First-principles data

LDA (VWN) predicts that Ba2Y2O5 [#12] has a theoretical smallest direct gap of 3.001 eV.
MACE-MPA-0+D3(BJ) (machine-learned potential) predicts that Sb4Se3 [#166] (uniaxial strain ∥ [1-100]: +2%) has a cell volume per atom of 27.2 Å³/atom.